Computed values

ScAuAl2 [Cmcm]
functional: r²SCAN
nearest-neighbour Au–Al distance: 2.53 Å
nearest-neighbour Sc–Al distance: 3.01 Å

K3CeDy3S8 [R-3m]
functional: r²SCAN+rVV10
nearest-neighbour Ce–S distance: 2.73 Å
nearest-neighbour Dy–S distance: 2.74 Å
nearest-neighbour K–S distance: 3.18 Å

cesium lead molybdenum fluoride CsPbMoF6 [Imma, No. 74]
functional: r²SCAN+U
nearest-neighbour Mo–F distance: 2.05 Å
nearest-neighbour Pb–F distance: 2.40 Å
nearest-neighbour Cs–F distance: 3.11 Å

Y3Os4Ge13 [Pm-3n]
functional: r²SCAN
nearest-neighbour Os–Ge distance: 2.49 Å
closest Ge–Ge contact distance: 2.60 Å
nearest-neighbour Y–Os distance: 3.19 Å